formula	symmetry	case	theory	result
beta-molybdenum digermanide	I4/mmm	under +1.2% shear between [100] and [001]	PBE	DOS near EF (about ±0.2 eV) 0.255 states/eV per atom; mean Fermi velocity ⟨vF⟩ 3.879 10⁵ m/s; strain energy 0.972 meV atom⁻¹; shearing stress 1.683 GPa
CuO	P42/mmc	+4.5% shear strain between [110] and [001]	r²SCAN	DOS near EF (about ±0.2 eV) 0.552 states/eV per atom; mean Fermi velocity ⟨vF⟩ 2.960 10⁵ m/s; strain energy 0.690 meV atom⁻¹; shearing stress 0.471 GPa
HfNbS4	-	sheet, uniaxial ε = +1.2% along the shortest lattice translation	PBEsol	DOS near EF (about ±0.2 eV) 0.372 states/eV per atom; strain energy 1.166 meV atom⁻¹; uniaxial stress (tension positive) 1.024 N/m
ZrVW	Imma	-	PBE	DOS near EF (about ±0.2 eV) 1.197 states/eV per atom